- Al1 Au4 Ga3 La2 [C222], Zn-on-Au substitution (Zn_Au) (site 2 of 3), 1/12 substitution: r²SCAN ΔE_sub 0.33 eV
- O8 Ti3 Zn2 [C2/m], Cd-on-Zn substitution (Cd_Zn), 1/4 substitution: r²SCAN ΔE_sub 0.72 eV
- LaIrSiP [P4/nmm], Cu substituting for Ir, 1 in 8: MS1 (remark: doubtful: it includes the strain energy of another functional's geometry) ΔE_sub 1.81 eV
- HfCu2Si2 [I4/mmm], Pb substituting for Si, 1 in 10: GGA-PBEsol ΔE_sub 2.84 eV
- In3 O2 Y9 [P-3m1], Pb-on-In substitution (Pb_In) (site 1 of 2), 1/6 substitution: PET-MAD-S 1.6 (machine-learned potential) ΔE_sub 0.18 eV
- Mo3 S6 Se2 V1 [P-6m2], Sb-on-S substitution (Sb_S) (site 2 of 3), 1/18 substitution: PET-OMat-S (machine-learned potential) (remark: doubtful: it includes the strain energy of another functional's geometry) ΔE_sub 1.81 eV
- Ir1 Sn2 [Fm-3m], W-on-Sn substitution (W_Sn), 1/16 substitution: PET-OMAD-S (machine-learned potential) ΔE_sub 0.95 eV
- Cs1 F6 Pd1 [R-3m], Cu-on-Pd substitution (Cu_Pd), 1/8 substitution: MACE-MPA-0 (machine-learned potential) ΔE_sub 1.53 eV
- Ga2 Ge3 N8 Zn3 [P-4], C-on-N substitution (C_N) (next to 1 Ga, 2 Ge and 1 Zn), 1/16 substitution: GGA-PBEsol (remark: doubtful) ΔE_sub 2.86 eV
- S2 Ta1 [R-3m], Mn-on-Ta substitution (Mn_Ta), 1/8 substitution: r²SCAN (remark: doubtful: it includes the strain energy of another functional's geometry) ΔE_sub 1.07 eV
- Ag3 Ba2 Ga1 In4 [C222], Pb-on-In substitution (Pb_In) (site 3 of 3), 1/12 substitution: GGA-PBEsol ΔE_sub 0.10 eV
- Ba2 Ca1 Se4 Sr1 [P2/m], As-on-Se substitution (As_Se) (next to 3 Ba, 2 Ca and 1 Sr), 1/24 substitution: GGA-PBEsol ΔE_sub 2.97 eV
- N1 Si3 Zr5 [P63/mcm], Hf-on-Zr substitution (Hf_Zr) (8-fold site), 1/20 substitution: HSE ΔE_sub 0.15 eV
- tetragonal AgInSe2, Sc-on-Ag substitution (Sc_Ag), 1/10 substitution: GGA-PBEsol (remark: doubtful) ΔE_sub -1.29 eV
- Ir1 Sn1 [P-3m1], Ge-on-Ir substitution (Ge_Ir), 1/18 substitution: GGA-PBEsol (remark: doubtful) ΔE_sub 0.42 eV
- InSbSe, Pb substituting for Sb (site 2 of 2) in a sheet, 1 in 12: GGA-PBEsol ΔE_sub 0.98 eV
- C5 Nb2 Si3 [P3m1], Ge-on-C substitution (Ge_C) (site 3 of 5), 1/20 substitution: r²SCAN ΔE_sub 3.01 eV
- Ca1 Pt2 Y1 [Fm-3m], Au-on-Pt substitution (Au_Pt), 1/16 substitution: GGA-PBEsol (remark: doubtful) ΔE_sub 0.47 eV
- Al1 C1 Mo2 [R3m], Ta-on-Mo substitution (Ta_Mo) (site 2 of 2), 1/14 substitution: MACE-MPA-0 (machine-learned potential) ΔE_sub -0.92 eV
- Sb4 Te3 [R-3m], Br-on-Te substitution (Br_Te) (3-fold site), 1/12 substitution: r²SCAN ΔE_sub 0.00 eV
- α-Cr5Al8 [R3m], Ga-on-Al substitution (Ga_Al) (next to 9 Al and 3 Cr), 1/16 substitution: optPBE-vdW (remark: doubtful: it includes the strain energy of another functional's geometry) ΔE_sub 0.42 eV
- Al1 C1 Y3 [Pm-3m], Hg-on-Al substitution (Hg_Al), 1/8 substitution: HSE (remark: doubtful: it includes the strain energy of another functional's geometry) ΔE_sub 0.18 eV
- La2Ir2Cu [C2/m], Ba substituting for La, 1 in 12: vdW-DF2 (remark: doubtful: it includes the strain energy of another functional's geometry) ΔE_sub 1.00 eV
- Ta3AlC2 [P63/mmc], P substituting for C, 1 in 16: HSE ΔE_sub 2.55 eV